First-principles data

ZrS2, Se substituting for S in a sheet, 2.08% Se by DFT-LDA → ionization potential 6.50 eV
(110) monoclinic Sn5S6 surface in C2/m, monoclinic, 11.8-Å-thick slab by HSE06 hybrid DFT (remark: doubtful: the cells may differ in a second way, such as a distortion that only some of them made, so their differences needn't come from the stated change) → ionization potential 5.49 eV
(001) monoclinic germania surface in C2/m, monoclinic, 10.5-Å-thick slab by HISS → ionization potential 10.46 eV
(0001) rhombohedral dysprosium oxyfluoride surface, 6.3-Å-thick slab by r2SCAN meta-GGA → ionization potential 4.97 eV
(11-20) rhombohedral InGa4AsSb4 surface in R3m, rhombohedral, 4.3-Å-thick slab by HSE06 hybrid DFT → ionization potential 5.31 eV
hexagonal SbSeCl in P63mc, hexagonal, freestanding sheet, 3-layer by r2SCAN+D3(BJ) (remark: doubtful) → ionization potential 6.84 eV
(110) tetragonal gallium niobate surface in I41md, tetragonal, 4.6-Å-thick slab by r2SCAN meta-GGA → ionization potential 8.23 eV
AgH3NBr in P21/m, (010) surface, 11.8 Å film by r2SCAN+D3(BJ)-ATM → ionization potential 5.38 eV
(001) tetragonal Ra2GeO4 surface in I4/mmm, tetragonal, 13.3-Å-thick slab by HSE06 hybrid DFT → ionization potential 3.56 eV
LuCuO2 in R-3m, (11-20) surface, 3.4 Å film by AM05 → ionization potential 4.85 eV
(11-20) rhombohedral ordered Ga0.5Al0.5P surface in R-3m, rhombohedral, 9.6-Å-thick slab by DFT (PBEsol) → ionization potential 5.21 eV
(100) orthorhombic In3GaAlSb5 surface in Imm2, orthorhombic, 6.8-Å-thick slab by DFT-LDA → ionization potential 4.71 eV